Crystal  System  Method  Remark  Energy of segregation from the most favorable bulk Cu site (negative for exothermic segregation) [eV]
interstitial S atom at the asymmetric Σ75 interface joining (3 -4 0) and (2 -11 10) faces of fcc Cu grains, 52.2° misorientation  site ranked 57 of 62 by stability with a machine-learned interatomic potential (1 = most stable), 1.04 solute atoms/nm²  r²SCAN  not checked against measurements; it moved off that site as it relaxed; may depend on the cell's size  -0.94